Ga1 La1 Ni1 in #194, neutral Ni vacancy, 24-atom supercell
functional: WC
density of electronic states g(E) within roughly 0.4 eV on either side of the Fermi level: 1.024 states/eV per atom

S1 Se7 Sn2 V2 in #8
functional: r²SCAN
density of electronic states g(E) within roughly 0.4 eV on either side of the Fermi level: 0.465 states/eV per atom
spin polarization around the Fermi energy: 56.65 %
maximum site-projected spin moment: 1.418 Bohr magnetons

Ag1 Al1 S4 Si1 in #82, Ni replacing Al, 1 in every 5 substituted
functional: DFT-LDA
net spin magnetic moment per cell: 3 Bohr magnetons
maximum site-projected spin moment: 1.272 Bohr magnetons

Ca4 F2 O3 in #12
functional: HSE03
theoretical E_gap: 5.40 eV

Br1 Cl2 Tl1 in #8
functional: rVV10
me*: 0.36 m₀

Ta2Nb6AsP7 in Pm, neutral P vacancy (site 2 of 7), 32-atom cell
functional: HSE
theoretical HOMO-LUMO gap: 0.000 eV

Mn1 Sb2 Sr1 in #129, (100) facet, 4.4-Å-thick slab
functional: HSE
remark: not the ground state
net magnetic moment μ: 1.22 μ_B/atom

wurtzite BP in P63mc, neutral B vacancy, 36-atom cell
functional: HSE
theoretical largest gap near EF: 0.841 eV
theoretical HOMO-LUMO gap: 0.000 eV
measured: undoped BP (sphalerite): band gap = 2.1 eV (298 K, approximate)

Ag7 In6 in #166, neutral In vacancy (8-fold site), 26-atom cell, Ag-rich growth conditions
functional: GGA-PBEsol
remark: doubtful
defect formation energy: 0.64 eV

Au1 Mn2 Zr3 in #123, (110) facet, 6.7-Å-thick slab
functional: GGA-PBEsol
average nearest-neighbor distance ⟨dNN⟩: 2.697 Å
film thickness t from the outermost nuclear positions: 4.687 Å
minimum nearest-neighbour distance: 2.575 Å

Al1 Ca4 Cu3 in #25, Ag replacing Cu (site 1 of 3), 1 in every 12 substituted
functional: PET-OMAD-S (machine-learned potential)
substitutional energy: -0.36 eV

double perovskite Sr2YTaO6
functional: r2SCAN+D3(BJ)-ATM
heat of formation: -3.52 eV atom⁻¹